Simulation summary

hydroxylated α-cristobalite SiO₂(101) (single silanols, 4.9 OH/nm²), band of the Sn-O stretch of OH bonded to Sn (the lower in wavenumber of 2 such; one mode per cell) at the reacting site before the step Sn-O-H* + HfCl4 → Sn-O-HfCl3* + HCl (earlier: SnCl4 binds at O-H and loses Cl as HCl, then H2O replaces the grafted group's Cl with OH, releasing HCl (three times)), cell covering 1.6 square nanometres by r2SCAN+rVV10 (remark: not checked against measurements) → infrared intensity per cell for polarization perpendicular to the surface 0.5 km/mol
(0001) face of beta-Si₃N₄ carrying 6.0 NH₂ sites and 6.0 NH sites per nm², band of the Mo-N stretch of N bonded to Mo and Si (mixed with the Si-N stretch of N bonded to Mo and Si; twist of NH2 bonded to two Si; one mode per cell) at the reacting site before the step N-MoCl4* + NH3 → N-MoCl3(NH2)* + HCl (earlier: MoCl5 binds at N-H and loses Cl as HCl; one surface proton had also moved), cell covering 1.5 square nanometres by rev-vdW-DF2 (remark: not checked against measurements) → infrared intensity per cell for polarization perpendicular to the surface 180 km/mol
bare Mo(110), band of the in-plane vibration of H bonded to three Mo (mixed with the up-and-down vibration of H bonded to three Mo; the higher in wavenumber of 2 such; one mode per cell) at the reacting site after the step Et* → CH2=CH2* + H* (earlier: Et is adsorbed alone), 1.1 nm² cell by GGA-PBEsol (remark: not checked against measurements; the product may have lower forms) → infrared intensity per cell for polarization perpendicular to the surface 0.0 km/mol
amorphous InGaZnO4 with 6.9 OH per nm², band of the bend of OH bonded to two Zn (the lower in wavenumber of 2 such; one mode per cell) at the reacting site after the step O-H* + O-SiH2(NEt2)* → (O)2SiH2* + HNEt2 (earlier: SiH2(NEt2)2 binds at O-H and loses NEt2 as HNEt2), 1.2 nm² cell by r2SCAN+rVV10 (remark: not checked against measurements; one small patch, and a learned potential made the glass; the product may have lower forms) → infrared intensity per cell for polarization perpendicular to the surface 0.4 km/mol
Ru(0001) with no preadsorbed species, band of the antisymmetric N-C stretch of CH3 bonded to N (the highest in wavenumber of 3 such; one mode per cell) at the reacting site after the step Ti(NMe2)4 → Ti(NMe2)3* + NMe2*, cell covering 1.0 square nanometres by r2SCAN+rVV10 (remark: not checked against measurements; the product may have lower forms) → infrared intensity per cell for polarization perpendicular to the surface 1.4 km/mol
bare silicon (001) surface with a 2×1 reconstruction, band of the wag of SiH2 bonded to C and Si (mixed with the umbrella of SiH3 bonded to Si; one mode per cell) at the reacting site after the step Si2H6(g) → Si2H5* + H* (at the two atoms of one dimer (bare Si and bare C)), cell covering 2.4 square nanometres by rev-vdW-DF2 (remark: not checked against measurements; the product may have lower forms) → infrared intensity per cell for polarization perpendicular to the surface 19 km/mol
Ir(111) with no preadsorbed species, band of the bend of CH bonded to two C and Ru (mixed with the C-C stretch of CH bonded to two C and Ru; the 4th highest in wavenumber of 6 such; 2 modes per cell) at the reacting site after the step RuCp2 → Ru(C5H5)* + C5H5*, cell covering 1.0 square nanometres by rev-vdW-DF2 (remark: not checked against measurements; the product may have lower forms) → infrared intensity per cell for polarization perpendicular to the surface 0.0 km/mol
hydroxylated (1̄11) surface of monoclinic ZrO₂ with 4.5 bridging OH groups per nm², band of the Zr-O stretch of O bonded to Hf and Zr (mixed with the antisymmetric Zr-O stretch of O bonded to Hf and three Zr; one mode per cell) at the reacting site before the step O-HfCl3* + H2O → O-HfCl2(OH)* + HCl (earlier: HfCl4 binds at O-H and loses Cl as HCl), cell covering 1.3 square nanometres by GGA-PBEsol (remark: not checked against measurements; less sure, as it couples to atoms that were held; rough, from few k-points) → I_IR per cell (in-plane, x + y) 420 km/mol
hydroxylated MgO(111), with 13.1 bridging OH per nm², band of the O-H stretch of weakly hydrogen-bonded OH bonded to Hf and three Mg (the higher in wavenumber of 2 such; one mode per cell) at the reacting site after the step O-H* + Hf(NMe2)4 → O-Hf(NMe2)3* + HNMe2, cell covering 0.9 square nanometres by rev-vdW-DF2 (remark: not checked against measurements; the product may have lower forms) → infrared intensity per cell for polarization perpendicular to the surface 4.2 km/mol
hydroxylated α-Al₂O₃(0001) with a bridging OH density of 15.3 nm⁻², band of the O-H stretch of hydrogen-bonded OH bonded to two Al (2 modes per cell) at the reacting site before the step O-H* + (O)2HfCl2* → (O)3HfCl* + HCl (earlier: HfCl4 binds at O-H and loses Cl as HCl, then the grafted group loses Cl as HCl to another O-H), cell covering 1.4 square nanometres by GGA-PBEsol (remark: not checked against measurements) → infrared intensity per cell for polarization perpendicular to the surface 130 km/mol
bare GaN(101̄0) surface with no adsorbates, band of the umbrella of CH3 bonded to N (mixed with the antisymmetric deformation of CH3 bonded to N; antisymmetric deformation of CH3 bonded to Si; the higher in wavenumber of 2 such; one mode per cell) at the reacting site after the step SiMe3(NMe2) → SiMe3* + NMe2*, cell covering 1.0 square nanometres by r2SCAN+rVV10 (remark: not checked against measurements; the product may have lower forms) → infrared intensity per cell for polarization perpendicular to the surface 0.4 km/mol
hydroxylated m-HfO₂(1̄11) with 2.3 terminal and 2.3 bridging OH groups per nm², band of the symmetric Al-C stretch of CH2 bonded to Al and C (mixed with the Hf-O stretch of OH bonded to Al and Hf; one mode per cell) at the reacting site after the step O-H* + AlEt3 → O-AlEt2* + C2H6, cell covering 1.3 square nanometres by GGA-PBEsol (remark: not checked against measurements; the product may have lower forms; rough, from few k-points) → I_IR per cell (in-plane, x + y) 5.4 km/mol
AlN(101̄0) with 1 ML OH atop surface Al and 1 ML H atop surface N (one per site), band of the bend of OH bonded to Al (mixed with the Al-O stretch of OH bonded to Al; one mode per cell) at the reacting site after the step O-H* + SiMe3(NMe2) → O-SiMe3* + HNMe2, cell covering 0.9 square nanometres by rev-vdW-DF2 (remark: not checked against measurements; the product may have lower forms) → infrared intensity per cell for polarization perpendicular to the surface 18 km/mol
H-covered Ge(001)-2×1, with its top layer of Si, band of the bend of H bonded to two Si (mixed with the bend of SiH bonded to two Ge; the higher in wavenumber of 2 such; one mode per cell) at the reacting site after the step H* + H* → H2(g) (with both atoms from the first of two neighbouring top atoms that aren't dimerised (SiH-H and SiH-H); each site atom also has an outer H), 2.6 nm² cell by r2SCAN+rVV10 (remark: not checked against measurements; the product may have lower forms) → infrared intensity per cell for polarization perpendicular to the surface 1.8 km/mol